Calculated properties

According to GGA-PBEsol, a substitutional Hg impurity at the Au site (HgAu) (next to 4 In and 4 Sb) in Au₃In₃BiSb₂ (P3m1) (1-in-12 replacement) (remark: doubtful) has a substitution energy of 0.74 eV.
At the rev-vdW-DF2 level, a substitutional Pb impurity at the Al site (PbAl) (11-fold site) in delta-Pd₂Al₃ (1-in-27 replacement) (remark: doubtful: it includes the strain energy of another functional's geometry) shows a substitution energy of 2.01 eV.
According to SevenNet-l3i5 (machine-learned potential), a substitutional Co impurity at the As site (CoAs) in Sc₄Sb₂AsTe (P2/m) (1-in-4 replacement) has a substitution energy of 3.28 eV.
At the r²SCAN+SOC level, a substitutional Sc impurity at the Nb site (ScNb) (site 4 of 4) in Nb₁₅Rh (Pm3̄m) (1-in-30 replacement) (remark: doubtful: it includes the strain energy of another functional's geometry) shows a substitution energy of 0.59 eV.
According to r²SCAN, Ni substituting for Zn in Zr4ZnN3 (P63/mmc) (1 in 6) has a substitution energy of 0.79 eV.
At the PET-OMat-S (machine-learned potential) level, a substitutional vanadium impurity at the Cr site in CrIr₃ (Pm3̄m) (1-in-8 replacement) shows a substitution energy of -1.05 eV.
At the GGA-PBEsol level, a substitutional Ge impurity at the Al site (GeAl) (site 2 of 5) in Ti₂NbAl₉ (C2/m) (1-in-27 replacement) shows a substitution energy of -0.10 eV.
According to HSE, a substitutional Br impurity at the Te site (BrTe) in Pt₂Bi₃Te (P3̄) (1-in-6 replacement) has a substitution energy of 0.90 eV.
According to HSE, a substitutional Pb impurity at the Sn site (PbSn) (site 2 of 3) in Sn₃Ge₃Se₅Te (P3m1) (1-in-9 replacement) (remark: doubtful: it includes the strain energy of another functional's geometry) has a substitution energy of -0.31 eV.
At the optPBE-vdW level, a substitutional vanadium impurity at the W site (site 2 of 2) in TaNbW₂Se₈ (P3m1) (1-in-8 replacement) (remark: doubtful: it includes the strain energy of another functional's geometry) shows a substitution energy of -0.39 eV.
According to HSE, a substitutional In impurity at the Al site (InAl) in uranium trialuminide (Pm3̄m) (1-in-24 replacement) (remark: not the ground state; doubtful) has a substitution energy of 0.21 eV.
At the HSE level, a substitutional S impurity at the F site (SF) (site 1 of 3) in NiBiF₅ (C2/c) (1-in-20 replacement) (remark: not the ground state) shows a substitution energy of 4.64 eV.
At the r²SCAN level, Au substituting for Pd (site 1 of 4) in Fe2CoPd9 (P4/mmm) (1 in 36) (remark: doubtful) shows a substitution energy of 0.08 eV.
At the SOGGA level, Mn substituting for Ni in MoNiAl10 (R-3) (1 in 4) shows a substitution energy of -0.58 eV.
According to vdW-DF-cx, a substitutional Bi impurity at the Sn site (BiSn) in PtPd₉Sn₂ (P4/mmm) (1-in-4 replacement) (remark: doubtful: it includes the strain energy of another functional's geometry) has a substitution energy of 1.20 eV.
According to SOGGA, a substitutional Al impurity at the In site (AlIn) (site 4 of 5) in In₅Ga₂Te₅Se₂ (Cm) (1-in-15 replacement) (remark: doubtful: it includes the strain energy of another functional's geometry) has a substitution energy of -0.01 eV.
According to HSE, a substitutional Ag impurity at the Pt site (AgPt) (4-fold site) in Ca₂Pt₃PdAl₄ (P4̄m2) (1-in-12 replacement) (remark: doubtful: it includes the strain energy of another functional's geometry) has a substitution energy of 2.24 eV.
At the GGA-PBEsol level, Cd substituting for Al in AuCu2AlS4 (I-42m) (1 in 4) shows a substitution energy of 1.98 eV.
At the MACE-MPA-0 (machine-learned potential) level, Te substituting for Br in LiBr (F-43m) (1 in 27) shows a substitution energy of 3.37 eV.
According to GGA-PBEsol, a substitutional N impurity at the O site (NO) in SrAgO₂ (P4/mmm) (1-in-16 replacement) has a substitution energy of 4.40 eV.
According to r²SCAN+rVV10, a substitutional Re impurity at the Nb site (ReNb) (7-fold site) in Nb₅Se₄ (I4/m) (1-in-15 replacement) (remark: doubtful: it includes the strain energy of another functional's geometry) has a substitution energy of 2.50 eV.
According to r²SCAN+SOC, a substitutional Au impurity at the Rh site (AuRh) (next to 8 Mg and 4 Rh) in Mg₂WRh₃ (P4/mmm) (1-in-12 replacement) has a substitution energy of -0.52 eV.
At the TM level, a substitutional Pt impurity at the Ti site (PtTi) (8-fold site) in Ti₅Ge₃ (P6₃/mcm) (1-in-20 replacement) (remark: doubtful: it includes the strain energy of another functional's geometry) shows a substitution energy of 0.97 eV.
According to r²SCAN+SOC, Sr substituting for Na in NaBaAgSnSe4 (I-4) (1 in 4) (remark: doubtful: it includes the strain energy of another functional's geometry) has a substitution energy of -0.60 eV.